Crystal	Space group	Case	Theory	Result
nevskite (BiSe)	P-3m1	-4.5% biaxial strain in the (0001) plane, other dimensions held	GFN1-xTB (tight binding)	E_strain 58.59 meV/atom; mean biaxial stress (tension positive) -8.874 GPa
HfTi2Ta3N6	Pmm2, orthorhombic	-1.5% strain applied along the [001] axis	CHGNet 0.3.0 (machine-learned potential)	E_strain 0.696 meV/atom; uniaxial stress (+ tensile, − compressive) -1.378 GPa